Simulation summary

When a pair made of nitrogen on the oxygen site and carbon on the oxygen site in HfO$_2$ (space group Pca2$_1$) (charge 0, spin 1/2, on the O site with 4 Hf at a mean 2.18 Å and the O site with 4 Hf at a mean 2.18 Å, about C1 symmetry, nucleus: O with 3 Hf at 2.01 to 2.26 Å, 2.59 Å from the atom with the most spin) is calculated with HSE06 (remark: the electron may be partly the host's own), the isotropic hyperfine parameter a for ¹⁷O is -10.6 MHz, the ¹⁷O anisotropic hfi parameter (A∥ − a)/2 is -4.23 MHz, the C$_Q$(¹⁷O) is 1.85 MHz, the η$_{EFG}$ is 0.36, the Voronoi atomic spin population ρ is 0.031 electrons and the s-projected spin magnetization within the atom's PAW sphere is 0.001 electrons.